Formula	Symmetry	Case	Functional	Result
TlSbB2O6	Cc, No. 9	121Sb Mössbauer spectrum	r²SCAN	Sb Mössbauer shift δ (w.r.t. InSb) 9.05 mm/s; eQV_zz(Sb) 3.31 mm/s; Vzz(Sb) -7.55 ×10²¹ V/m²; EFG asymmetry parameter η at the Sb site 0.78
CsHg	P-1	-	r²SCAN	elastic stiffness constant C44 3.7 GPa; elastic stiffness constant C55 3.0 GPa; elastic stiffness constant C66 2.6 GPa; elastic stiffness constant C14 -0.2 GPa; elastic stiffness constant C15 1.0 GPa; elastic stiffness constant C16 0.5 GPa
Cs2ZnI2Br2	Ama2, No. 40	-	r2SCAN+rVV10	⟨q_Bader⟩(Cs) 0.84 e; ⟨q_Bader⟩(Zn) 0.91 e; ⟨q_Bader⟩(I) -0.61 e; ⟨q_Bader⟩(Br) -0.68 e
Ta6Ru5Pd	Immm, No. 71	-	r²SCAN	5d-projected local density of states at the Fermi level per eV per tantalum atom 0.90; 4d-projected local density of states at the Fermi level per eV per ruthenium atom 0.60; 4d-projected local density of states at the Fermi level per eV per palladium atom 0.26